First-principles data

crystal & symmetry & case & theory & remark & total spin moment ms of the cell [Bohr magnetons] \\
\hline
MgFe₂ & Fd3̄m & neutral Vac_Fe, 24-atom supercell & DFT (r2SCAN) & doubtful & 38.36 \\